Calculated properties

crystal	symmetry	case	theory	remark	defect formation energy [eV]
ZrGaAl2	I4/mmm	neutral Ga-on-Al antisite, 36-atom cell, from the pure elements	PBEsol	-	-0.1
Hf2CrIn	P4/mmm, No. 123	O_i[0], relative to the pure elements, supercell of 32 atoms	HSE06	doubtful: it includes the strain energy of another functional's geometry	-1.8
MgFe2Pd9	P4/mmm, No. 123	Pd_Mg[0], relative to the pure elements, supercell of 48 atoms	MACE-MPA-0 (machine-learned potential)	-	1.8
RuCoNi2Al4	P4/mmm, No. 123	V_Al[0], relative to the pure elements, supercell of 32 atoms	SevenNet-l3i5 (machine-learned potential)	-	2.8
SrNbO3	R-3c, No. 167	V_O[0], relative to the pure elements, supercell of 40 atoms	MS-B86bl	doubtful: it includes the strain energy of another functional's geometry	5.8
Mg2CdZn5O8	R3m, No. 160	Cu_i[0], relative to the pure elements, supercell of 48 atoms	N12	doubtful: it includes the strain energy of another functional's geometry	2.2
Sc4Rh2PdZn	R-3m, No. 166	Pd_Rh[0], relative to the pure elements, supercell of 32 atoms	SevenNet-0 (machine-learned potential)	-	0.3
Sc3IrGa3	C2/m, No. 12	V_Sc[0] (9-fold site), relative to the pure elements, supercell of 42 atoms	PET-MAD-S 1.6 (machine-learned potential)	-	3.4
ordered Mg0.5Hg0.5Se	P21/m, No. 11	H_i[0], relative to the pure elements, supercell of 32 atoms	HSE06	doubtful: it includes the strain energy of another functional's geometry	1.7
SrMg6Al2	P4/mmm, No. 123	V_Al[0], relative to the pure elements, supercell of 72 atoms	WC	doubtful: it includes the strain energy of another functional's geometry	0.7
SrMg2In9	P4/mmm, No. 123	Sr_Mg[0], relative to the pure elements, supercell of 24 atoms	r2SCAN+D3(BJ)-ATM+SOC	-	-1.2
MnFeAl2	Cmcm, No. 63	Al_Fe[0], relative to the pure elements, supercell of 32 atoms	r2SCAN	doubtful	0.1
NaBi2TaO6	R3, No. 146	V_O[0] (2-fold site), relative to the pure elements, supercell of 40 atoms	PBEsol	-	4.8
Ag2AuGaF6	C2/m, No. 12	Cu_i[0], relative to the pure elements, supercell of 30 atoms	SevenNet-l3i5 (machine-learned potential)	-	0.5
ordered PbSe0.375Te0.625	Pmm2, No. 25	V_Te[0] (site 3 of 3), relative to the pure elements, supercell of 32 atoms	revTPSS	doubtful: it includes the strain energy of another functional's geometry	2.3
W2MoN3	C2	neutral W-on-Mo antisite, 36-atom cell, from the pure elements	PET-OMAD-S (machine-learned potential)	-	0.5